Calculated properties

Within r2SCAN, α-V$_{2}$Cu$_{2}$O$_{7}$ is found to have a density of states effective mass for electrons of 14 m0, a CB effective density of states at 300 K of 1.4e+21 cm⁻³, an energy distance to the next-lowest conduction band with the same spin orientation of 0.00 eV, a hole effective mass of 8.0 m0, a hole density-of-states effective mass of 10 m0 and an effective DOS N$_{v}$ (T = 300 K) of 8.1e+20 cm⁻³.